{"compound": "InGaAsSb", "space_group": "R3m, #160", "system": "gallium-site cadmium, 1 in every 7 substituted", "method": "WC", "density of states N(E) averaged over approximately EF ± 0.4 eV [states/eV per atom]": 0.134}
{"compound": "galena (PbS)", "space_group": "Fm-3m, #225", "system": "(110) slab, slab thickness = 4.3 Å", "method": "HSE", "calculated direct gap Eg,dir [eV]": 2.608, "experiment": "bulk PbS (rocksalt, Fm-3m): smallest direct gap 0.41 eV (300 K)"}
{"compound": "Li8Au4Ga2AsP", "space_group": "Pm", "method": "GGA-PBE", "remark": "doubtful: it includes the strain energy of another functional's geometry", "heat of formation [eV atom⁻¹]": -0.52}
{"compound": "HfMoN₂", "space_group": "P-6m2, #187", "system": "(11-20) slab, slab thickness = 3.6 Å", "method": "GGA-PBEsol", "density of states N(E) averaged over approximately EF ± 0.2 eV [states/eV per atom]": 0.661}